Simulation summary

Task: estimate the r²SCAN+SOC result for Sc2In3GaN6 (space group C2/m, No. 12).
Answer: calculated bandgap 0.90 eV

Task: estimate the r²SCAN result for neutral Sb_{i} in In5GaAs2Sb4 (space group Pm, No. 6) (24-atom cell).
Answer: mean density of states in a window of roughly ±0.4 eV centred on EF 0.408 states/eV per atom

Q: What does HSE06 give for a (100) slab of AgGaTe2 (space group P21/c, No. 14) (7.6 Å film)?
A: The CBM depth below vacuum is 3.19 eV.

Q: What does r²SCAN give for TaV5W4 (space group P4/mmm, No. 123)?
A: The mean density of states in a window of roughly ±0.2 eV centred on EF is 0.994 states/eV per atom.